crystal; case; method; workfunction [eV]
Mg₂Zn₂Al; (100) slab, thickness t ≈ 13 Å (ordered-cell indices), Ca substitution at the outermost Mg sites; mBEEF; 2.9